Computed values

[PET-OMat-S (machine-learned potential)] CrAu7 in Fm-3m: heat of formation = 0.02 eV atom⁻¹
[DFT-PBE] Hf2Zr2Cr3Fe5 in P63/mmc: heat of formation = -0.21 eV atom⁻¹
[vdW-DF] In4P2AsSb in Cm: heat of formation = -0.19 eV atom⁻¹
[DFT (LDA)] MgCdGe2O6 in R3: heat of formation = -2.12 eV atom⁻¹